Task: estimate the r²SCAN+D3(BJ) result for YAuSTe [R-3m].
Answer: hole effective mass (harmonic mean over directions) 0.638 m₀

Task: estimate the PET-MAD-S 1.6 (machine-learned potential) result for trigonal AlAs2In5P4 [P3m1].
Answer: formation energy -0.26 eV per atom